Calculated properties

r²SCAN + T-matrix and Boltzmann transport gives In replacing C in 4H-carborundum (4H polytype, hexagonal (h) C site, charge +2, 3 unpaired electrons, no free-carrier scattering, averaged over directions) (remark: this method missed its lab check on dopants that give free carriers; the defect's scattering is probably a little low; leaves out scattering by the defect's spin or reorientation) a lattice thermal conductivity at 300 K (1e17 defects/cm³) of 426 W/(m K), a lattice thermal conductivity at 300 K (1e18 defects/cm³) of 410 W/(m K), a lattice thermal conductivity at 300 K (1e19 defects/cm³) of 322 W/(m K) and a lattice thermal conductivity at 300 K (1e20 defects/cm³) of 144 W/(m K).